First-principles data

near-interfacial V_O defect with one N atom added, a-HfO2 on a-InGa3Zn2O8, 0.1 Å into the amorphous HfO2 from interface 2
functional: HISS
remark: one site in one model; a metastable level in HSE06; the glass itself may hold the carrier; includes a wider rearrangement of the stack; the same calculation in HSE06 missed its lab check
defect level (+1/0) above EV of a-InGa3Zn2O8: 3.70 eV

W substituting for Ga, with H added, near the a-Al2O3/a-InGa3Zn2O8 interface, 0.6 Å into the amorphous InGa3Zn2O8 from interface 1
functional: HISS
remark: one site in one model; a metastable level in HSE06; the glass itself may hold the carrier; the same calculation in HSE06 missed its lab check
defect level (+2/+1) above EV of a-InGa3Zn2O8: 3.78 eV